{"formula": "CuHgCa2P2", "sg": "P-6m2", "xc": "vdW-DF2", "remark": "doubtful: it relaxed to a cell whose proportions differ from the given one's by over 8%", "atomic volume [Å³ per atom]": 22.9}
{"formula": "TlNaS", "sg": "P3m1", "xc": "PBEsol+D3(BJ)", "remark": "without LO-TO splitting", "highest Γ-point phonon frequency [cm^-1]": 224}